Computed values

Task: estimate the r2SCAN+rVV10 result for tetragonal BaCaGe2Rh2 (space group P4mm, no. 99).
Answer: rigidity modulus 29.5 GPa, Young modulus 70.8 GPa, Poisson ratio (ν) 0.20, crystallographic density D_x 6.12 g/cm3, bulk modulus (K) 26.2 GPa and Ranganathan–Ostoja-Starzewski anisotropy index 3.9

Task: estimate the r2SCAN result for rhombohedral Co2CuLa (space group R3m, no. 160).
Answer: volume 18.1 Å³/atom

Task: estimate the r2SCAN+rVV10 shifted to the HSE06 gap result for Cs2TcOBr5 (space group I4mm).
Answer: long-wavelength index of refraction 1.94, electronic dielectric constant 3.77, index of refraction at 589 nm 2.07, Δn (long-wavelength limit) 0.009, double refraction for 589 nm light 0.007 and photon energy hν at the 1 per micron onset of direct absorption 2.71 eV

Q: What does r2SCAN give for tetragonal IrTi5Zn2 (space group I4/mmm, no. 139)?
A: The V_zz(Zn) is 0.46 ×10²¹ V/m², the EFG asymmetry parameter η at the Zn site is 0.13, the magnitude of e²qQ/h at the Zn site is 1.36 MHz and the highest Zn NQR frequency is 0.406 MHz.

Task: estimate the r2SCAN result for Sc4Co3Ga16 (space group P4/mmm).
Answer: ε″ (interband, 3 eV) 22 and ε″ (interband, 5 eV) 10

Task: estimate the r2SCAN + spin-orbit coupling result for monoclinic CaMgO6Te2 (space group C2/c, no. 15).
Answer: spin-orbit-induced spin splitting in the valence band 0.00 meV, valence-band spin-splitting constant 0.00 eV Å, conduction band spin-splitting energy 0.00 meV and spin-splitting parameter α of the conduction band 0.00 eV Å

Q: What does r2SCAN give for tetragonal Au4Mg5Rh (space group P4/mmm, no. 123)?
A: The V_zz(Rh) is 2.29 ×10²¹ V/m² and the EFG asymmetry parameter η at the Rh site is 0.00.

Q: What does r2SCAN give for monoclinic BiF7Pb (space group P2_1, no. 4)?
A: The non-SOC r2SCAN band gap is 2.38 eV.

Q: What does r2SCAN give for orthorhombic Ge3La4Ru (space group Pmm2, no. 25)?
A: The average QTAIM charge of La is 1.22 e, the average QTAIM charge of Ru is -1.14 e and the average QTAIM charge of Ge is -1.24 e.

Task: estimate the r2SCAN result for LaMg2Ge (space group P4/mmm).
Answer: Ge 4p orbital occupancy per atom 3.3 and barycentre of the filled part of the Ge 4p band referenced to the Fermi energy -2.02 eV

Q: What does r2SCAN+U give for monoclinic CoLi3MnO5 (space group C2/m, no. 12)?
A: The effective electron mass at 13° to the a* axis is 35 mₑ.

Task: estimate the r2SCAN result for Co5B16 (space group Pmma).
Answer: mean Co Bader volume 8.6 Å³ and mean B Bader volume 6.7 Å³

Task: estimate the r2SCAN result for orthorhombic BaO3Ti (space group Amm2, no. 38).
Answer: mean Ba Bader volume 20.6 Å³, mean Ti Bader volume 7.1 Å³ and mean O Bader volume 12.5 Å³

Task: estimate the r2SCAN result for trigonal BrCa6I2N3 (space group P-3m1, no. 164).
Answer: minimum Ca–N interatomic distance 2.49 Å, minimum Ca–Br interatomic distance 3.10 Å and minimum Ca–I interatomic distance 3.28 Å

Q: What does HSE06 give for monoclinic Cl6HIr (space group C2/m, no. 12)?
A: The calculated lowest direct bandgap is 0.89 eV.

Task: estimate the r2SCAN result for tetragonal GaNiY2 (space group P4/mmm, no. 123).
Answer: bulk resistivity times mean free path along the axis where the product is largest 31.5 ×10⁻¹⁶ Ω m²

Task: estimate the r2SCAN+rVV10 shifted to the HSE06 gap result for cubic CdGd2S4 (space group Fd-3m, no. 227).
Answer: long-wavelength index of refraction 2.38, electronic dielectric constant 5.68, index of refraction at 589 nm 2.56, photon energy hν at the 1 per micron onset of direct absorption 2.87 eV, calculated blueshift of the absorption onset from the bandgap 0.88 eV and photon energy hν at the 10 per micron onset of direct absorption 3.55 eV

Task: estimate the r2SCAN result for Rb2Au3 (space group Immm).
Answer: ε_1 at 633 nm 0.94 and dielectric loss factor ε″ at 633 nm wavelength 8.5

Q: What does r2SCAN+U give for monoclinic CeCrO6Sr2 (space group P2_1/c, no. 14)?
A: The Curie temp. is 22 K, the mean-field critical temperature is 33 K, the Θ_CW is 33 K, the total magnon bandwidth W_mag is 24 meV, the spin-wave stiffness constant D is 33 meV Å² and the exchange stiffness constant A_ex is 0.20 pJ/m.

Task: estimate the r2SCAN result for tetragonal InY3 (space group I4/mmm, no. 139).
Answer: ε″ (interband, 0.5 eV) 59, ε″ (interband, 0.75 eV) 50, ε″ (interband, 1 eV) 37, ε″ (interband, 1.25 eV) 34, ε″ (interband, 1.5 eV) 29 and ε″ (interband, 2 eV) 18

Task: estimate the r2SCAN result for MgPdAgIn (space group F-43m).
Answer: ħω_p (intraband, unscreened) 8.17 eV, lowest bulk plasmon energy 2.24 eV, extent of the optically clear region above the plasmon energy 0.00 eV, plasmonic figure of merit −ε′/ε″ at 633 nm 5.1, solar absorptance at zero transmittance 23 % and T_lum (film thickness 10 nm) 69 %

Q: What does r2SCAN give for SrCa5Mg4 (space group P4/mmm)?
A: The C11 is 32.1 GPa, the C12 is 17.1 GPa, the C13 is 18.2 GPa, the C33 is 31.5 GPa, the C44 is 20.9 GPa and the C66 is 21.7 GPa.

Task: estimate the r2SCAN result for orthorhombic AsInO4 (space group Pnma, no. 62).
Answer: B/G ratio 1.92, longitudinal speed of sound 5.25 km/s, transverse sound velocity 2.91 km/s, mean sound speed 3.24 km/s, θ_Debye 407 K and lower limit of lattice thermal conductivity 1.1 W/m-K

Task: estimate the r2SCAN result for hexagonal Ir5Mo (space group P-62m, no. 189).
Answer: plasma energy 5.42 eV, rms electron group velocity at E_F 4.86 ×10⁵ m/s, resistivity–mean free path product (ρλ) 8.97 ×10⁻¹⁶ Ω m², minimum plasma frequency 4.57 eV, plasma frequency along the direction where it is highest 6.81 eV and ρλ product along the best axis 5.39 ×10⁻¹⁶ Ω m²